DFT results

Formula; System; Functional; Remark; Result
surface-fluorinated wurtzite ZnO(101̄0), θ(F) = 11.9 nm⁻²; ligand transfer F* + ZrCl4 → Cl* + ZrFCl3, which hands Cl to a top Zn atom (originally bonded to 4 F and 1 O), 1.34 nm² cell; r²SCAN+rVV10; the surface is metastable, as it has a lower form; "qTS(F) of the reacting atom (Bader) -0.75 e; qTS(Zr) of the reacting atom (Bader) 2.55 e; qTS(Cl) of the reacting atom (Bader) -0.60 e"
(0001) facet of LaF₃; ligand transfer F* + NbCl5 → Cl* + NbFCl4, which hands Cl to a top La atom (originally bonded to 9 F), 1.33 nm² cell; r²SCAN+rVV10; -; "qTS(F) of the reacting atom (Bader) -0.75 e; qTS(Nb) of the reacting atom (Bader) 2.58 e; qTS(Cl) of the reacting atom (Bader) -0.71 e"
α-cristobalite SiO2(101) with 4.9 F per nm²; ligand transfer F* + SiBr(CH3)3 → Br* + SiF(CH3)3, which hands Br to a top Si atom (originally bonded to 3 O and 1 F), 1.63 nm² cell; r²SCAN+rVV10; -; "qTS(F) of the reacting atom (Bader) -0.92 e; qTS(Br) of the reacting atom (Bader) -0.66 e"
β-ZrF4(100) with one added ZrF4 unit; ligand transfer F* + Zn(C2H5)2 → C2H5* + ZnF(C2H5), which hands C2H5 to the added Zr atom (originally bonded to 6 F), 1.54 nm² cell; r²SCAN+rVV10; -; "qTS(F) of the reacting atom (Bader) -0.73 e; qTS(Zr) of the reacting atom (Bader) 2.73 e; qTS(Zn) of the reacting atom (Bader) 1.06 e; qTS(C) of the reacting atom (Bader) -0.48 e"
fluorinated α-Al2O3(0001), with 15.3 F per nm²; ligand transfer F* + AlH(CH3)2 → H* + AlF(CH3)2, which hands H to a top Al atom (originally bonded to 3 O and 3 F), 1.37 nm² cell; r²SCAN+rVV10; -; "qTS(F) of the reacting atom (Bader) -0.91 e; qTS(H) of the reacting atom (Bader) -0.80 e"